At the r²SCAN+D3(BJ)-ATM level, a Ga2NP(110) slab (Pmc2_1) (15.2 Å thick film) shows an E_vac − E_CBM of 4.07 eV.